Compound & Space group & Method & Result \\
\hline
hexagonal Ba₂Zn₆Si₃ & No. 189 & r2SCAN & states at the Fermi level per eV per atom of its element (Ba 5d) 0.56; states at the Fermi level per eV per atom of its element (Zn 3d) 0.006; states at the Fermi level per eV per atom of its element (Si 3p) 0.18 \\
SrMg2 & Imma & r2SCAN & states at the Fermi level per eV per atom of its element (Sr 4d) 0.92 \\
Y6NiBi2 & P-62m & r²SCAN+rVV10 & states at the Fermi level per eV per atom of its element (Y 4d) 0.67; states at the Fermi level per eV per atom of its element (Ni 3d) 0.22; states at the Fermi level per eV per atom of its element (Bi 6s) 0.010; states at the Fermi level per eV per atom of its element (Bi 6p) 0.075 \\
monoclinic Au₆AlSn & No. 12 & r2SCAN & states at the Fermi level per eV per atom of its element (Au 5d) 0.067; states at the Fermi level per eV per atom of its element (Al 3p) 0.25; states at the Fermi level per eV per atom of its element (Sn 5s) 0.072; states at the Fermi level per eV per atom of its element (Sn 5p) 0.39 \\
tetragonal Fe₃Pd₁₂Cu & No. 123 & r2SCAN & states at the Fermi level per eV per atom of its element (Fe 3d) 0.45; states at the Fermi level per eV per atom of its element (Pd 4d) 0.66; states at the Fermi level per eV per atom of its element (Cu 3d) 0.27 \\
orthorhombic CaAg₃Ge₂ & No. 71 & r2SCAN & states at the Fermi level per eV per atom of its element (Ca 3d) 0.35; states at the Fermi level per eV per atom of its element (Ag 4d) 0.088; states at the Fermi level per eV per atom of its element (Ge 4s) 0.035; states at the Fermi level per eV per atom of its element (Ge 4p) 0.66 \\
Ba3Sr3Ge4 & Amm2 & r2SCAN & states at the Fermi level per eV per atom of its element (Ba 5d) 0.65; states at the Fermi level per eV per atom of its element (Sr 4d) 0.56; states at the Fermi level per eV per atom of its element (Ge 4s) 0.008; states at the Fermi level per eV per atom of its element (Ge 4p) 1.05 \\
cubic HfPdAuGa & No. 216 & r2SCAN & states at the Fermi level per eV per atom of its element (Hf 5d) 0.69; states at the Fermi level per eV per atom of its element (Pd 4d) 0.20; states at the Fermi level per eV per atom of its element (Au 5d) 0.11; states at the Fermi level per eV per atom of its element (Ga 4s) 0.030; states at the Fermi level per eV per atom of its element (Ga 4p) 0.29 \\
orthorhombic CaNiAl & No. 62 & r2SCAN & states at the Fermi level per eV per atom of its element (Ca 3d) 0.30; states at the Fermi level per eV per atom of its element (Ni 3d) 0.46; states at the Fermi level per eV per atom of its element (Al 3p) 0.52 \\
rhombohedral Cu₃FeS₈ & No. 148 & r2SCAN & states at the Fermi level per eV per atom of its element (Cu 3d) 0.38; states at the Fermi level per eV per atom of its element (Fe 3d) 0.73; states at the Fermi level per eV per atom of its element (S 3p) 0.28 \\
rhombohedral Y₃Co₇Si₂ & No. 166 & r2SCAN & states at the Fermi level per eV per atom of its element (Y 4d) 0.41; states at the Fermi level per eV per atom of its element (Co 3d) 0.65; states at the Fermi level per eV per atom of its element (Si 3p) 0.27 \\
Ca4Ga2Al & R-3m & r2SCAN & states at the Fermi level per eV per atom of its element (Ca 3d) 0.23; states at the Fermi level per eV per atom of its element (Ga 4s) 0.010; states at the Fermi level per eV per atom of its element (Ga 4p) 0.56; states at the Fermi level per eV per atom of its element (Al 3p) 0.16 \\
tetragonal Co₄PdPt₄ & No. 139 & r2SCAN & states at the Fermi level per eV per atom of its element (Co 3d) 0.77; states at the Fermi level per eV per atom of its element (Pd 4d) 0.43; states at the Fermi level per eV per atom of its element (Pt 5d) 0.50 \\
orthorhombic HfZr₂In₃ & No. 65 & r2SCAN & states at the Fermi level per eV per atom of its element (Hf 5d) 0.90; states at the Fermi level per eV per atom of its element (Zr 4d) 0.89; states at the Fermi level per eV per atom of its element (In 5s) 0.024; states at the Fermi level per eV per atom of its element (In 5p) 0.17 \\
Ti2Ta2VB6 & Cmmm & r2SCAN & states at the Fermi level per eV per atom of its element (Ti 3d) 0.36; states at the Fermi level per eV per atom of its element (Ta 5d) 0.28; states at the Fermi level per eV per atom of its element (V 3d) 0.57; states at the Fermi level per eV per atom of its element (B 2p) 0.036 \\
Y4Mg3Fe2 & P2/m & r2SCAN & states at the Fermi level per eV per atom of its element (Y 4d) 1.00; states at the Fermi level per eV per atom of its element (Fe 3d) 0.42 \\
tetragonal Zr₂NbRu & No. 123 & r2SCAN & states at the Fermi level per eV per atom of its element (Zr 4d) 0.72; states at the Fermi level per eV per atom of its element (Nb 4d) 1.22; states at the Fermi level per eV per atom of its element (Ru 4d) 0.38 \\
orthorhombic Ba₈RhAu₂Ga & No. 65 & r2SCAN & states at the Fermi level per eV per atom of its element (Ba 5d) 0.73; states at the Fermi level per eV per atom of its element (Rh 4d) 0.10; states at the Fermi level per eV per atom of its element (Au 5d) 0.017; states at the Fermi level per eV per atom of its element (Ga 4s) 0.071; states at the Fermi level per eV per atom of its element (Ga 4p) 1.31 \\
tetragonal SrCoB & No. 129 & r²SCAN+rVV10 & states at the Fermi level per eV per atom of its element (Sr 4d) 0.28; states at the Fermi level per eV per atom of its element (Co 3d) 0.21; states at the Fermi level per eV per atom of its element (B 2p) 0.097 \\
MgPdTe & F-43m & r2SCAN & states at the Fermi level per eV per atom of its element (Pd 4d) 0.025; states at the Fermi level per eV per atom of its element (Te 5s) 0.004; states at the Fermi level per eV per atom of its element (Te 5p) 0.056 \\
tetragonal CrPd₄Cu & No. 123 & r2SCAN & states at the Fermi level per eV per atom of its element (Cr 3d) 0.68; states at the Fermi level per eV per atom of its element (Pd 4d) 0.54; states at the Fermi level per eV per atom of its element (Cu 3d) 0.19 \\
tetragonal Ta₂NbB₂ & No. 127 & r2SCAN & states at the Fermi level per eV per atom of its element (Ta 5d) 0.26; states at the Fermi level per eV per atom of its element (Nb 4d) 0.42; states at the Fermi level per eV per atom of its element (B 2p) 0.080 \\
orthorhombic La₂Te₅ & No. 63 & r²SCAN+rVV10 & states at the Fermi level per eV per atom of its element (La 5d) 0.038; states at the Fermi level per eV per atom of its element (La 4f) 0.029; states at the Fermi level per eV per atom of its element (Te 5s) 0.012; states at the Fermi level per eV per atom of its element (Te 5p) 0.20 \\
cubic AgIn₅Te₈ & No. 216 & r²SCAN+rVV10 & states at the Fermi level per eV per atom of its element (Ag 4d) 0.037; states at the Fermi level per eV per atom of its element (In 5s) 0.001; states at the Fermi level per eV per atom of its element (In 5p) 0.002; states at the Fermi level per eV per atom of its element (Te 5s) 0.00; states at the Fermi level per eV per atom of its element (Te 5p) 0.067 \\
cubic U₄Tc₇Ge₆ & No. 229 & r2SCAN & states at the Fermi level per eV per atom of its element (U 6d) 0.22; states at the Fermi level per eV per atom of its element (U 5f) 1.29; states at the Fermi level per eV per atom of its element (Tc 4d) 0.20; states at the Fermi level per eV per atom of its element (Ge 4s) 0.004; states at the Fermi level per eV per atom of its element (Ge 4p) 0.11 \\
orthorhombic Ba₃AgGa₂ & No. 65 & r2SCAN & states at the Fermi level per eV per atom of its element (Ba 5d) 0.47; states at the Fermi level per eV per atom of its element (Ag 4d) 0.017; states at the Fermi level per eV per atom of its element (Ga 4s) 0.034; states at the Fermi level per eV per atom of its element (Ga 4p) 0.51 \\
KCo2In9 & P6/mmm & r2SCAN & states at the Fermi level per eV per atom of its element (Co 3d) 0.58; states at the Fermi level per eV per atom of its element (In 5s) 0.025; states at the Fermi level per eV per atom of its element (In 5p) 0.14 \\
tetragonal Mg₂AuBi & No. 123 & r2SCAN & states at the Fermi level per eV per atom of its element (Au 5d) 0.038; states at the Fermi level per eV per atom of its element (Bi 6s) 0.023; states at the Fermi level per eV per atom of its element (Bi 6p) 0.45 \\
rhombohedral Pd₄As₃Se₅ & No. 146 & r2SCAN & states at the Fermi level per eV per atom of its element (Pd 4d) 0.46; states at the Fermi level per eV per atom of its element (As 4s) 0.093; states at the Fermi level per eV per atom of its element (As 4p) 0.28; states at the Fermi level per eV per atom of its element (Se 4p) 0.41 \\
ZrAsSe & P4/nmm & r2SCAN & states at the Fermi level per eV per atom of its element (Zr 4d) 0.73; states at the Fermi level per eV per atom of its element (As 4s) 0.037; states at the Fermi level per eV per atom of its element (As 4p) 0.14; states at the Fermi level per eV per atom of its element (Se 4p) 0.094 \\
orthorhombic Ce₂CuMnS₅ & No. 36 & r2SCAN & states at the Fermi level per eV per atom of its element (Ce 5d) 0.13; states at the Fermi level per eV per atom of its element (Ce 4f) 2.59; states at the Fermi level per eV per atom of its element (Cu 3d) 0.58; states at the Fermi level per eV per atom of its element (Mn 3d) 0.40; states at the Fermi level per eV per atom of its element (S 3p) 0.32 \\
tetragonal Mg₄NbPd₅ & No. 123 & r2SCAN & states at the Fermi level per eV per atom of its element (Nb 4d) 1.27; states at the Fermi level per eV per atom of its element (Pd 4d) 0.13 \\